| compound | symmetry | system | method | theoretical VBM–CBM gap [eV] |
|---|---|---|---|---|
| Pb2HfSe4 | I4/mmm | - | MVS | 0.79 |
| tetragonal CuInSiS4 | I-4 | (001) in-plane biaxial strain of +1%, no out-of-plane cell relaxation | r²SCAN | 1.73 |
| LaMgNi2Ga2 | P-3m1 | at 9 GPa | HSEsol | 0.00 |
| orthorhombic LaAg2Si2 | Fmmm | - | HSE | 0.00 |